1. tetragonal Co₆GeV [P4/mmm, No. 123], neutral Co on the vanadium site (Co(V)), 32-atom cell: PBEsol (remark: doubtful) DOS within ~0.4 eV of EF 1.321 states/eV per atom, spin polarization ratio near the Fermi energy -40.70 %, net spin magnetisation per cell 23.23 μB, highest spin moment of any atom 1.577 μB
2. orthorhombic NbO₈Ru₂W [Pmmm, No. 47]: LDA DOS within ~0.4 eV of EF 0.632 states/eV per atom
3. monoclinic PtSi₂Y [P2₁/m, No. 11], neutral Si monovacancy (V(Si)) (4-fold site), 32-atom cell: r²SCAN DOS within ~0.4 eV of EF 0.359 states/eV per atom
4. monoclinic IrLa₃Pt [C2/m, No. 12]: BEEF-vdW DOS within ~0.4 eV of EF 0.789 states/eV per atom
5. hexagonal Pt₃Si₂Sr [P6/mmm, No. 191], Sb-for-Si substitution (Sb(Si)), 16.7% Sb: v2-sregTM DOS within ~0.4 eV of EF 0.493 states/eV per atom
6. Nb2IrRh [P4/mmm], neutral Nb-on-Ir antisite, 32-atom cell: HSE06 DOS within ~0.4 eV of EF 0.572 states/eV per atom
7. trigonal CNNbTa [P3m1, No. 156], Sb-for-Ta substitution (Sb(Ta)) (next to 6 C), 1 in 12: PBEsol DOS within ~0.4 eV of EF 0.380 states/eV per atom
8. orthorhombic Bi₂EuMg [Fmmm, No. 69]: PBEsol DOS within ~0.4 eV of EF 1.828 states/eV per atom, spin polarization ratio near the Fermi energy 90.89 %, highest spin moment of any atom 6.823 μB
9. hexagonal BiMg₁₅ [P-6m2, No. 187]: HSE06 DOS within ~0.4 eV of EF 0.362 states/eV per atom
10. tetragonal GaPd₄Sn₃Y₂ [P-4m2, No. 115], neutral Sn monovacancy (V(Sn)) (5-fold site), 30-atom cell: PBEsol DOS within ~0.4 eV of EF 0.540 states/eV per atom
11. hexagonal Ag₅In [P-62m, No. 189], Pb-for-In substitution (Pb(In)), 1 in 6: PBEsol DOS within ~0.4 eV of EF 0.285 states/eV per atom
12. tetragonal CuMn₂Pd₅ [I4/mmm, No. 139]: HSE06 DOS within ~0.4 eV of EF 0.387 states/eV per atom, spin polarization ratio near the Fermi energy -19.48 %, highest spin moment of any atom 4.476 μB